PBEsol run on RbK2Cu3P2 in R-3m finished: θ_D^el = 234.9 K